| compound | symmetry | case | theory | result |
|---|---|---|---|---|
| Al3Ga3P4As2 | Cm | neutral phosphorus antisite on the aluminum site (next to 1 As and 3 P), 36-atom cell | DD-r²SCANH | calculated maximum bandgap in the neighbourhood of the Fermi energy 0.890 eV; calculated electronic gap between occupied and empty levels 0.890 eV |
| MnGe4Se5 | I4 | (100) surface, 8.7 Å film | DFT-PBEsol | magnetic moment 0.50 μB per atom |
| Ti6CN | P-31c | - | DFT-r2SCAN | mean density of states in a window of roughly ±0.4 eV centred on EF 0.838 states/eV per atom |
| rhombohedral antimony telluride | - | lithium incorporated on the antimony sublattice, 1 in 14 | SevenNet-l3i5+D3(BJ) (machine-learned potential) | energy of substitution -1.10 eV |
| Ni2PtMo | I-4m2 | - | DFT-r2SCAN | mean density of states in a window of roughly ±0.2 eV centred on EF 0.751 states/eV per atom; average Fermi velocity 3.190 10⁵ m/s |
| SnAu2Sb | R3m | - | MS-B86bl | calculated bandgap energy 0.00 eV |
| double perovskite IrZnLa2O6 | - | (010) facet, 5.7 Å film | DFT-PBEsol | magnetic moment 0.10 μB per atom |
| Ru5Rh3 | P2/m | - | SevenNet-0 (machine-learned potential) | polycrystalline shear modulus in the Voigt-Reuss-Hill approximation 38.13 GPa; VRH-averaged elastic modulus E 109.3 GPa; highest Γ-point phonon frequency of the simulation cell 190.3 1/cm; Poisson's ratio from the Hill-averaged bulk and shear moduli 0.433; polycrystalline longitudinal sound velocity 5.193 km s⁻¹; isotropic aggregate VS 1.780 km s⁻¹ |